crystal & space group & functional & result \\
\hline
BHf$_{2}$Pb & P6$_{3}$/mmc, hexagonal & DFT-r2SCAN & D$_{calc}$ 12.43 g/cm^3; E$_{coh}$ per atom 6.00 eV atom⁻¹; DOS at the Fermi level 0.25 per eV per atom \\
Ba$_{2}$S$_{4}$Si & Pnma, orthorhombic & r2SCANh & total magnetic moment per atom 0.00 μB per atom \\
CsCu$_{3}$Se$_{3}$ & Pm$\bar{3}$n, cubic & DFT-r2SCAN & formation energy from the elements -0.55 eV atom⁻¹ \\
CSCl6 & P-1 & r2SCAN+D4 & atomic volume 26.2 Å^3/atom \\